Simulation summary

## monoclinic HfO2 (P21/c), Al on Hf's site next to Al on Hf's site, net spin 1 μB at charge +1 and 0 μB at charge 0
HISS results
remark: the same atoms are lower as another defect; the host also self-traps holes; such values missed their lab check
vertical photoionization energy (hole release from charge +1): 3.03 eV

## zinc-blende CdTe, rhenium at the cadmium position, total magnetic moment 0 μB for q = +1 and 1 μB for q = 0, metastable configuration at q = 0
DFT-HSE06 results
remark: a lower electronic state was found; such energies were too low in their lab check
vertical photoionization energy (electron release from charge 0): 0.43 eV
vertical emission energy if radiative (hole capture at charge 0): 1.08 eV

## ZrHfO4 (Pc, monoclinic), sulfur at the oxygen position, on the O sublattice with 1 Hf and 2 Zr neighbours, average bond length 2.11 Å, total magnetization 0 μB for q = 0 and 1 μB for q = -1, in a metastable structure at q = 0
HISS results
remark: such values missed their lab check
vertical photoionization energy (electron release from charge -1): 1.37 eV

## zinc-blende GaAs (F-43m, cubic), defect pair of a vacancy on the arsenic sublattice and beryllium at the gallium position, total magnetic moment 0 μB for q = 0 and 1 μB for q = -1, metastable configuration at q = 0
DFT-r2SCAN results
remark: one charge is never the lowest (negative U); such energies were too low in their lab check
vertical photoionization energy (electron release from charge -1): 0.48 eV
vertical emission energy if radiative (hole capture at charge -1): 0.48 eV

## baddeleyite (ZrO2), nitrogen interstitial, total magnetic moment 0 μB for q = +5 and 1 μB for q = +4, metastable configuration at q = +5
DFT-r2SCAN results
remark: one charge is never the lowest (negative U); an unsure charge correction; one charge would lose its carrier to a band; the host also self-traps holes; such energies were too low in their lab check
vertical photoionization energy (hole release from charge +5): 1.17 eV

## anatase TiO2 (I41/amd, tetragonal), tin at the titanium position, total spin moment of 1 μB in the +1 charge state and 0 μB in the 0 charge state
DFT-r2SCAN results
remark: one charge would lose its carrier to a band; the host also self-traps holes; such energies were too low in their lab check
vertical photoionization energy (hole release from charge +1): 0.93 eV

## monoclinic Ga2O3, rhenium at the gallium position, Ga site type: 4 × O at mean 1.84 Å, spin polarization 0 μB at q = +4 and 1 μB at q = +3, metastable minimum used for q = +3
DFT-HSE06 results
remark: the host also self-traps holes; such energies were too low in their lab check
vertical photoionization energy (hole release from charge +4): 2.66 eV

## rhombohedral AlLaO3, cobalt at the aluminum position, total spin moment of 3 μB in the -1 charge state and 2 μB in the -2 charge state
HISS results
remark: such values missed their lab check
vertical photoionization energy (electron release from charge -2): 1.31 eV
vertical emission energy if radiative (hole capture at charge -2): 4.85 eV

## wurtzite BeO, boron at the beryllium position, total magnetic moment 1 μB for q = -2 and 0 μB for q = -3, metastable configuration at q = -3
DFT-HSE06 results
remark: it has rearranged away from the named sites; one charge is never the lowest (negative U); such energies were too low in their lab check
vertical photoionization energy (electron release from charge -3): 3.30 eV
vertical emission energy if radiative (hole capture at charge -3): 6.26 eV

## diamond cubic Si (Fd-3m, cubic), defect pair of a carbon interstitial and tin at a substitutional site, total spin moment of 0 μB in the 0 charge state and 1 μB in the -1 charge state
DFT-HSE06 results
remark: such energies were too low in their lab check
vertical photoionization energy (electron release from charge -1): 0.18 eV
vertical emission energy if radiative (hole capture at charge -1): 0.96 eV

## alpha-Al2O3 (R-3c, rhombohedral), defect pair of a hydrogen interstitial and fluorine at the oxygen position, total magnetic moment 0 μB for q = +2 and 1 μB for q = +1, metastable configuration at q = +2
DFT-HSE06 results
remark: one charge is never the lowest (negative U); the pair isn't bound at some charges; such energies were too low in their lab check
vertical photoionization energy (electron release from charge +1): 6.93 eV
vertical emission energy if radiative (hole capture at charge +1): 1.18 eV

## bixbyite In2O3 (Ia-3, cubic), defect pair of a vacancy on the indium sublattice and gallium at the indium position, In sites: CN = 6 to O, d_avg = 2.19 Å, and CN = 6 to O, d_avg = 2.19 Å, M = 1 μB (q = -2), 0 μB (q = -3), metastable at q = -3
DFT-r2SCAN results
remark: one charge is never the lowest (negative U); such energies were too low in their lab check
vertical photoionization energy (electron release from charge -3): 0.76 eV

## wurtzite GaN, defect pair of a vacancy on the nitrogen sublattice and oxygen at the nitrogen position, total spin moment of 1 μB in the +1 charge state and 0 μB in the 0 charge state
DFT-HSE06 results
remark: such energies were too low in their lab check
vertical photoionization energy (electron release from charge 0): 1.44 eV
vertical emission energy if radiative (hole capture at charge 0): 1.77 eV

## beta-Si3N4 (P63/m, hexagonal), defect pair of a hydrogen interstitial and aluminum at the silicon position, total magnetic moment 0 μB for q = 0 and 1 μB for q = -1, metastable configuration at q = -1
DFT-r2SCAN results
remark: one charge is never the lowest (negative U); one charge would lose its carrier to a band; such energies were too low in their lab check
vertical photoionization energy (electron release from charge -1): 1.78 eV
vertical emission energy if radiative (hole capture at charge -1): 3.20 eV

## α-CaF2, yttrium at the calcium position, total magnetic moment 1 μB for q = 0 and 0 μB for q = -1, metastable configuration at q = -1
HISS results
remark: one charge is never the lowest (negative U); one charge would lose its carrier to a band; such values missed their lab check
vertical photoionization energy (electron release from charge -1): 1.54 eV
vertical emission energy if radiative (hole capture at charge -1): 9.06 eV

## hexagonal La2O3 (P-3m1, trigonal), carbon at the lanthanum position, total spin moment of 0 μB in the +1 charge state and 1 μB in the 0 charge state
DFT-HSE06 results
remark: one charge is never the lowest (negative U); such energies were too low in their lab check
vertical photoionization energy (electron release from charge 0): 1.61 eV

## diamond (C), selenium at a substitutional site, total magnetic moment 1 μB for q = -1 and 0 μB for q = -2, metastable configuration at q = -1
DFT-r2SCAN results
remark: such energies were too low in their lab check
vertical photoionization energy (electron release from charge -2): 0.56 eV
vertical emission energy if radiative (hole capture at charge -2): 3.80 eV

## wurtzite AlN (P63mc, hexagonal), defect pair of a vacancy on the nitrogen sublattice and beryllium at the aluminum position, total spin moment of 0 μB in the 0 charge state and 1 μB in the -1 charge state
DFT-r2SCAN results
remark: such energies were too low in their lab check
vertical photoionization energy (electron release from charge -1): 1.25 eV
vertical emission energy if radiative (hole capture at charge -1): 3.65 eV

## cubic Y2O3 (Ia-3, cubic), antimony at the yttrium position, at the Y site with 6 O neighbors (average distance 2.28 Å), spin moment 0 μB in the -2 charge state and 1 μB in the -3 charge state
DD-r²SCAN results
remark: a lower electronic state was found; it has rearranged away from the named sites; one charge is never the lowest (negative U); such values missed their lab check
vertical photoionization energy (electron release from charge -3): 2.75 eV

## quartz (SiO2) (P3221, trigonal), defect pair of a hydrogen interstitial and nitrogen at the oxygen position, total magnetic moment 1 μB for q = -1 and 0 μB for q = -2, metastable configuration at q = -2
DD-r²SCAN results
remark: one charge is never the lowest (negative U); the pair isn't bound at some charges; such values missed their lab check
vertical photoionization energy (electron release from charge -2): 5.12 eV
vertical emission energy if radiative (hole capture at charge -2): 5.46 eV

## rutile SnO2 (P42/mnm), C on O's site, net spin 0 μB at charge +4 and 1 μB at charge +3, in a metastable form at charge +3
HISS results
remark: it has rearranged away from the named sites; one charge is never the lowest (negative U); the same atoms are lower as another defect; an unsure charge correction; such values missed their lab check
vertical photoionization energy (electron release from charge +3): 2.12 eV
vertical emission energy if radiative (hole capture at charge +3): 1.94 eV

## 2H-WSe2, hydrogen interstitial, total spin moment of 0 μB in the +1 charge state and 1 μB in the 0 charge state
DFT-r2SCAN results
remark: such energies were too low in their lab check
vertical photoionization energy (electron release from charge 0): 0.24 eV
vertical emission energy if radiative (hole capture at charge 0): 0.84 eV